Task: estimate the PBE0-D4//rev-vdW-DF2 result for the sublimation 1/3 Ag3(C8H10F3N2)3(s) → AgC8F3H10N2(g) (C8H10F3N2 has SMILES CC(C)(C)c1cc(C(F)(F)F)[n-]n1) (molecular crystal, P21/c, Z = 4 (primitive cell), ordered model of the disordered structure) (remark: the same calculation in rev-vdW-DF2 missed its lab check on differences between like compounds).
Answer: static sublimation energy (no vibrations) 265.4 kJ/mol and sublimation enthalpy at 298 K (estimated as the static energy minus 2RT) 260.5 kJ/mol

Task: estimate the PBE0-D4//rev-vdW-DF2 result for solid Cr(C7H5N)2 (C7H5N has SMILES N#Cc1ccccc1) (crystal of discrete molecules packed in P21/c, 4 f.u. in the primitive cell) (remark: the same calculation in rev-vdW-DF2 missed its lab check on differences between like compounds).
Answer: static sublimation energy (no vibrations) 116.6 kJ/mol, sublimation enthalpy at 298 K 110.8 kJ/mol and D4 dispersion part of the static sublimation energy 108.8 kJ/mol

Q: What does r2SCAN+rVV10//rev-vdW-DF2 give for solid Fe(C7H3N2)(C5H5) (C7H3N2 has SMILES N#CC1=CC=CC1=C=[N-]) (molecular crystal, space group P21/m, 2 formula units per primitive cell) (remark: the same calculation in rev-vdW-DF2 missed its lab check on differences between like compounds)?
A: The static sublimation energy (no vibrations) is 126.7 kJ/mol and the sublimation enthalpy at 298 K is 121.0 kJ/mol.